Simulation summary

We ran r2SCAN on neutral Mn_Ag in tetragonal MnAgAl2 in P4/mmm, #123 (32-atom cell, from the pure elements) and found that its formation energy is -0.1 eV. When neutral H_i in tetragonal MgLaPdSi2 in I-4m2, #119 (25-atom cell, from the pure elements) is calculated with BEEF-vdW (remark: doubtful: it includes the strain energy of another functional's geometry), the formation energy is 0.5 eV.